First-principles data

Calculations on RhMo₃ (No. 194) (in the Ru₃Rh lattice) with HSE06 yield a DOS within ~0.2 eV of E_F of 0.964 states/eV per atom. With EV93, we obtain for Ca4Pt2FeNiN2 (I4/mmm) (+1.6% biaxial strain in the (001) plane) a DOS within ~0.2 eV of E_F of 0.327 states/eV per atom, a spin polarization near the Fermi level of 15.61 % and a highest spin moment of any atom of 2.146 μ_B. Calculations on Cu₄CaP₂ (No. 166) with MS-B86bl yield a DOS within ~0.2 eV of E_F of 0.203 states/eV per atom. Calculations on CrHf₂N (No. 71) with r2SCAN (remark: doubtful: the run may have ended in a false, metastable or unconverged electronic or spin state) yield a DOS within ~0.2 eV of E_F of 0.600 states/eV per atom, a mean Fermi speed of 3.076 10⁵ m/s, a spin polarization near the Fermi level of -11.95 % and a highest spin moment of any atom of 1.004 μ_B. With optB88-vdW, we obtain for ZrAuCl6 (P-1) a DOS within ~0.2 eV of E_F of 0.569 states/eV per atom. With PBEsol+D3, we obtain for Al₄MgSr (No. 191) a DOS within ~0.2 eV of E_F of 0.504 states/eV per atom. With HSE06, we obtain for SrIn2H2 (P-3m1) a DOS within ~0.2 eV of E_F of 0.035 states/eV per atom, a Voigt–Reuss–Hill shear modulus of 28.15 GPa, an E_Hill of 67.59 GPa, an elastic tensor component C11 of 98.03 GPa, an elastic tensor component C12 of 34.44 GPa and an elastic tensor component C13 of 13.89 GPa. Calculations on AuNi₂Pt₃ (No. 123) with vdW-DF-C09 yield a DOS within ~0.2 eV of E_F of 1.389 states/eV per atom, a spin polarization near the Fermi level of -30.62 % and a highest spin moment of any atom of 0.586 μ_B. With WC, we obtain for BaRhCoP2 (I-4m2) a DOS within ~0.2 eV of E_F of 0.834 states/eV per atom. With HISS, we obtain for AlCuPt₂ (No. 225) a DOS within ~0.2 eV of E_F of 0.366 states/eV per atom, a mean Fermi speed of 7.598 10⁵ m/s and an energy difference ΔE with respect to the I4/mmm phase of 60.98 meV atom⁻¹. Calculations on Al₂In₃N₃As₂ (No. 160) with HISS (remark: doubtful) yield a DOS within ~0.2 eV of E_F of 0.061 states/eV per atom. With r2SCAN, we obtain for Os₂YGeAs (No. 107) a DOS within ~0.2 eV of E_F of 0.357 states/eV per atom.